1. CoTeBr in C2/m, sheet, 5 layers: r²SCAN+rVV10 cleaving energy 0.32 J m⁻²
2. MgTe in R$\bar{3}$m, isolated sheet, 2 ML: HSE06+D3 cleaving energy 0.17 J m⁻²
3. ordered Hf$_{0.75}$Ti$_{0.25}$S$_{0.75}$Se$_{1.25}$ in Pm, isolated sheet, 1L: PET-MAD-S 1.6+D3(BJ) (machine-learned potential) cleaving energy 0.37 J m⁻²
4. PdPS in Pbcn, isolated sheet, 2 ML: PET-MAD-S 1.6+D3(BJ) (machine-learned potential) cleaving energy 0.51 J m⁻²
5. WSSe in Pnma, sheet, 1 layer: r²SCAN+D3(BJ) cleaving energy 0.45 J m⁻²
6. NiTa$_2$Se$_6$ in C2/m, isolated sheet, 2 ML: r²SCAN+D3(BJ) cleaving energy 0.44 J m⁻²
7. ordered Hf$_{0.8}$Zr$_{0.2}$SSe in Cm, isolated sheet, 1L: r²SCAN+D3(BJ) cleaving energy 0.34 J m⁻²
8. NbW2MoS8 in Pm, sheet, 2 layers: r²SCAN+D3(BJ) cleaving energy 0.52 J m⁻²
9. InSbTe$_2$ in P2$_1$/m, isolated sheet, 2 ML: BEEF-vdW cleaving energy 0.30 J m⁻²
10. CdSbO2F in P21/m, sheet, 2 layers: HSE06+D3 cleaving energy 1.08 J m⁻²
11. TaPtSe3Te in Cm, sheet, 3 layers: rVV10 cleaving energy 0.48 J m⁻²
12. Te$_2$As$_2$Se in R$\bar{3}$m, isolated sheet, 2 ML: PET-MAD-S 1.6+D3(BJ) (machine-learned potential) cleaving energy 0.38 J m⁻²